compound & space group & system & theory & remark & result & experimental value \\
\hline
ferruccite (NaBF4) & Cmcm & +1% biaxial strain in the (001) plane & DFT-PBE & - & lowest optical phonon at the zone centre (negative if imaginary) 39.29 cm⁻¹; mean electronic relative permittivity 1.737; long-wavelength refractive index (mean over directions) 1.318 & unstrained NaBF4 (orthorhombic, Cmcm): refractive index = 1.3068 (at 589 nm, greatest principal value) \\
PdCd$_{3}$ & Pm$\bar{3}$m & under uniaxial strain of -1.5% in the [001] direction & vdW-DF2 & - & lowest optical phonon at the zone centre (negative if imaginary) 57.00 cm⁻¹ & - \\
ScInAlN3 & P3m1 & - & PET-OMat-S (machine-learned potential) & - & lowest optical phonon at the zone centre (negative if imaginary) 124.5 cm⁻¹ & - \\
zinc-blende cadmium(II) telluride & F$\bar{4}$3m & -1% isotropic strain within the (111) plane & CHGNet 0.3.0+D3(BJ) (machine-learned potential) & - & lowest optical phonon at the zone centre (negative if imaginary) 114.0 cm⁻¹ & - \\
ZrCoN$_{2}$ & R$\bar{3}$m & - & SevenNet-0 (machine-learned potential) & not the ground state; doubtful: it relaxed to a cell whose proportions differ from the given one's by over 8% & lowest optical phonon at the zone centre (negative if imaginary) -154.2 cm⁻¹ & - \\
Pt$_{3}$Cu & Pmmm & at a pressure of 7.5 GPa & MEAM (force field) & - & lowest optical phonon at the zone centre (negative if imaginary) 93.35 cm⁻¹ & - \\
RhCuAl$_{2}$ & P4/mmm & +1% isotropic strain within the (001) plane & PET-OMAD-S (machine-learned potential) & - & lowest optical phonon at the zone centre (negative if imaginary) 133.0 cm⁻¹ & - \\
InGa$_{2}$As$_{3}$ & Imm2 & - & DFT-PBE & - & lowest optical phonon at the zone centre (negative if imaginary) 58.80 cm⁻¹ & - \\
PbSnO$_{2}$S & P4/mmm & - & SevenNet-0 (machine-learned potential) & - & lowest optical phonon at the zone centre (negative if imaginary) -136.5 cm⁻¹ & - \\
Al3PAs2 & P3m1 & - & GFN1-xTB (tight binding) & - & lowest optical phonon at the zone centre (negative if imaginary) 45.73 cm⁻¹ & - \\
bismuth oxyselenide & I4/mmm & +3.6% isotropic strain within the (110) plane & PET-OMAD-S (machine-learned potential) & - & lowest optical phonon at the zone centre (negative if imaginary) -38.77 cm⁻¹ & - \\
ordered Cd$_{0.5}$Hg$_{0.5}$I$_{2}$ & P$\bar{4}$m2 & -2.25% isotropic strain within the (001) plane & PBE+D3(BJ) & - & lowest optical phonon at the zone centre (negative if imaginary) 14.37 cm⁻¹ & - \\
BAlSb2 & P3m1 & - & PET-OMAD-S (machine-learned potential) & - & lowest optical phonon at the zone centre (negative if imaginary) 41.14 cm⁻¹ & - \\
InMnBr$_{3}$ & R3m & - & DFT-PBEsol & not the ground state & lowest optical phonon at the zone centre (negative if imaginary) 20.49 cm⁻¹ & - \\
AgO$_{4}$I & I$\bar{4}$2m & under biaxial strain of +2% in the (001) plane, other dimensions fixed & PBE+D3(BJ) & - & lowest optical phonon at the zone centre (negative if imaginary) 69.48 cm⁻¹ & - \\
B1 scandium(III) nitride & - & +2% isotropic strain within the (111) plane & DFT-PBE & - & lowest optical phonon at the zone centre (negative if imaginary) 243.2 cm⁻¹ & - \\
ordered In$_{0.8}$Al$_{0.2}$Sb & Imm2 & - & DFT-PBEsol & - & lowest optical phonon at the zone centre (negative if imaginary) 34.75 cm⁻¹ & - \\
tetragonal tungsten silicide & - & - & DFT (LDA) & - & lowest optical phonon at the zone centre (negative if imaginary) 263.0 cm⁻¹ & - \\
ordered PbS$_{0.75}$Se$_{0.25}$ & Cmmm & +1.5% isotropic strain within the (001) plane & PET-OMat-S (machine-learned potential) & - & lowest optical phonon at the zone centre (negative if imaginary) -49.19 cm⁻¹ & - \\
ordered Ga$_{0.5}$Al$_{0.5}$As & P$\bar{4}$m2 & at the lattice parameters of GaAlP$_{2}$ & DFT-PBE & - & lowest optical phonon at the zone centre (negative if imaginary) 61.93 cm⁻¹; mean electronic relative permittivity 10.43 & - \\
Hf4AuCuAl6 & C2/m & - & MACE-MPA-0 (machine-learned potential) & - & lowest optical phonon at the zone centre (negative if imaginary) 65.92 cm⁻¹ & - \\
α-elemental magnesium & - & under uniaxial strain of +2.25% in the [11$\bar{2}$0] direction & DFT-PBEsol & - & lowest optical phonon at the zone centre (negative if imaginary) 122.5 cm⁻¹ & - \\
ordered Na$_{2}$S$_{0.5}$Se$_{0.5}$ & P4/mmm & -2% isotropic strain within the (001) plane & DFT-PBEsol & - & lowest optical phonon at the zone centre (negative if imaginary) 112.9 cm⁻¹ & - \\
L10 AuCu & - & -0.5% isotropic strain within the (001) plane & DFT-PBEsol & - & lowest optical phonon at the zone centre (negative if imaginary) 141.1 cm⁻¹ & - \\
ordered Sn$_{0.25}$Ge$_{0.75}$Te & C2/m & - & PET-OMAD-S (machine-learned potential) & - & lowest optical phonon at the zone centre (negative if imaginary) -48.32 cm⁻¹ & - \\
Ga$_{7}$BP$_{8}$ & Pm & - & DFT-r2SCAN & - & lowest optical phonon at the zone centre (negative if imaginary) 85.88 cm⁻¹ & - \\
RuPt & R-3m & +0.5% biaxial strain in the (0001) plane & DFT-PBEsol & - & lowest optical phonon at the zone centre (negative if imaginary) 122.3 cm⁻¹ & - \\
Sn$_{5}$Ge$_{4}$C & R3m & - & GFN1-xTB (tight binding) & - & lowest optical phonon at the zone centre (negative if imaginary) 20.62 cm⁻¹ & - \\
Mg$_{2}$ZnCl$_{6}$ & C2/m & +1% isotropic strain within the (001) plane & PBE+D3(BJ) & - & lowest optical phonon at the zone centre (negative if imaginary) 84.20 cm⁻¹; mean electronic relative permittivity 3.083; long-wavelength refractive index (mean over directions) 1.756 & - \\
cadmium germanium diphosphide & P$\bar{4}$m2 & at a pressure of 2 GPa & DFT-PBE & - & lowest optical phonon at the zone centre (negative if imaginary) 62.92 cm⁻¹ & - \\
ordered Cd$_{0.5}$Zn$_{0.5}$Se & P3m1 & - & optB88-vdW & - & lowest optical phonon at the zone centre (negative if imaginary) 37.27 cm⁻¹ & - \\
BN & P63/mmc & +1% biaxial strain in the (0001) plane & r2SCAN+rVV10 & - & lowest optical phonon at the zone centre (negative if imaginary) 30.67 cm⁻¹ & - \\